r2SCAN run on La2O3 (P-3m1), A-type structure, in tension along [10-10], other stresses relaxed finished: length of the most stretched La–O bond at 0% tensile strain = 2.726 Å, length of the most stretched La–O bond at 1% tensile strain = 2.769 Å, length of the most stretched La–O bond at 2.5% tensile strain = 2.836 Å, length of the most stretched La–O bond at 5% tensile strain = 2.953 Å, length of the most stretched La–O bond at 7.5% tensile strain = 3.071 Å, length of the most stretched La–O bond at 10% tensile strain = 3.191 Å